Crystal & Symmetry & Method & avg. distance from Hf to its 9 NNs [Å] & avg. distance from Zr to its 9 NNs [Å] \\
\hline
Cu4HfZrTe6 & Cm & PBEsol & 2.908 & 2.920 \\